Calculated properties

DFT-LDA predicts that SiN2 (Pa-3, No. 205) (-2.4% biaxial strain in the (001) plane) has a harmonic average of the effective mass of holes over crystal directions of 0.727 m0.